With LDA, we obtain for Cl substituting for S in Ti7As2S2 (Imm2) (1 in 6) (remark: doubtful: it includes the strain energy of another functional's geometry) a substitution energy E_sub of 2.14 eV.

Calculations on In4Au4CuCo3 (P2/m) with vdW-DF-cx yield a magnetization M of 0.17 μB per atom.